formula, space group, functional, result
monoclinic F5 Mg1 V1, "P21/c, no. 14", r2SCAN+U, V 3d electron count per atom (filled states) 2.9; normalized first moment of the occupied V 3d projected density of states about the VBM -2.34 eV; F 2p electron count per atom (filled states) 5.7; normalized first moment of the occupied F 2p projected density of states about the VBM -4.84 eV
Tl2CdUS4, P2/m, r2SCAN+rVV10, Tl 6s electron count per atom (filled states) 1.9; normalized first moment of the occupied Tl 6s projected density of states about the VBM -5.15 eV; Tl 6p electron count per atom (filled states) 0.9; Cd 4d electron count per atom (filled states) 10; normalized first moment of the occupied Cd 4d projected density of states about the VBM -8.91 eV; U 6d electron count per atom (filled states) 2.4
AcBrClF, R3m, r2SCAN+rVV10, Cl 3p electron count per atom (filled states) 5.3; normalized first moment of the occupied Cl 3p projected density of states about the VBM -1.52 eV; F 2p electron count per atom (filled states) 5.4; normalized first moment of the occupied F 2p projected density of states about the VBM -3.99 eV
Cs2BaTlSb2, Pmc21, r2SCAN+rVV10, Tl 6p electron count per atom (filled states) 1.9; Sb 5s electron count per atom (filled states) 1.7; centre of gravity of the occupied Sb 5s states with respect to the Fermi energy -8.64 eV; Sb 5p electron count per atom (filled states) 4.3; centre of gravity of the occupied Sb 5p states with respect to the Fermi energy -1.70 eV